With r2SCAN, we obtain for BaSnF₄ (barium tin tetrafluoride) [Cmcm] an electron mass parallel to the c-axis of 0.56 mₑ and an effective mass of electrons along the crystallographic a axis of 5.0 mₑ.